Calculated properties

According to r2SCAN meta-GGA, Ba<sub>8</sub>PtSi<sub>2</sub>O<sub>14</sub> (space group C2/m, monoclinic) has a gap slope with pressure of 13.3 meV/GPa, a calculated gap slope with log volume of -1.07 eV, a calculated least direct gap slope with log volume of -1.19 eV and a hydrostatic bulk modulus of 80.8 GPa.

According to r2SCAN meta-GGA, ordered Hf<sub>0.75</sub>Ti<sub>0.25</sub>Zn<sub>2</sub> (space group P3m1, trigonal) has a bulk modulus of 122 GPa.

According to r2SCAN+rVV10, YScAsTe (space group R3m, rhombohedral) has a field gradient Vzz (Y) of -1.58 ×10²¹ V/m², a field gradient's asymmetry (Y) of 0.00, a field gradient Vzz (Sc) of 0.14 ×10²¹ V/m², a field gradient's asymmetry (Sc) of 0.00, a quadrupole coupling size (Sc) of 0.764 MHz and a highest NQR line (Sc) of 0.164 MHz.

According to r2SCAN meta-GGA, Pt3Ga2Sn (space group P21/m) has a field gradient Vzz (Sn) of 5.67 ×10²¹ V/m² and a field gradient's asymmetry (Sn) of 0.24.

At the HSE06 hybrid DFT level, Cs<sub>4</sub>AmO<sub>6</sub> (space group R-3c, rhombohedral) shows a calculated band gap of 2.4 eV.

At the r2SCAN meta-GGA level, AgMnAtO<sub>6</sub> (space group P312, trigonal) shows a magnetisation of 0.30 T and a spin polarisation at Fermi level of -16 %.

At the r2SCAN meta-GGA level, La<sub>2</sub>Y<sub>2</sub>Ge<sub>2</sub>N (space group I4/mmm, tetragonal) shows a bulk modulus of 80 GPa.

At the r2SCAN meta-GGA level, Pu(OH)<sub>2</sub>Br (space group P2<sub>1</sub>/m, monoclinic) shows an electron mass (along b) of 2.8 m_e and an electron mass (along c) of 20 m_e.

At the r2SCAN meta-GGA level, AgAsSeS (space group Pm, monoclinic) shows an interband ε2 (3 eV) of 11 and an interband ε2 (5 eV) of 8.7.

According to r2SCAN+rVV10, LaY2Se3 (space group Immm) has a states at the Fermi level per eV per atom of its element (La 5d) of 0.87, a states at the Fermi level per eV per atom of its element (La 4f) of 0.22, a states at the Fermi level per eV per atom of its element (Y 4d) of 0.79 and a states at the Fermi level per eV per atom of its element (Se 4p) of 0.073.

At the r2SCAN+U shifted to the HSE06 gap level, tavorite Fe(SO<sub>4</sub>)F (space group C2/c, monoclinic) shows an onset of direct absorption at 1 per μm of 3.89 eV, a calculated onset above band gap of 0.02 eV, an onset of direct absorption at 10 per μm of 4.00 eV, a direct absorption at 589 nm of 0.00 per μm and an efficiency of an ideal solar cell 0.5 μm thick by direct absorption of 0.1 %.

At the r2SCAN meta-GGA level, Y<sub>3</sub>Pt<sub>4</sub>Ga<sub>2</sub> (space group C2/m, monoclinic) shows an absorption of a small sphere in water (400 to 700 nm) of 23 μm²/μm³ and an absorption of a small sphere in water (700 to 1350 nm) of 5.7 μm²/μm³.